First-principles data

Calculations on C on the S site in 2H-tungsten disulfide in P63/mmc (2H polytype, at the measured lattice, charge 0, atom: S with 3 W at 2.39 to 2.41 Å, 4.0 Å from the defect) with PBEsol ΔSCF on r²SCAN geometries (remark: such values missed their lab check, which had only other elements) yield a ΔEB(S 2p) relative to the perfect crystal of -0.09 eV.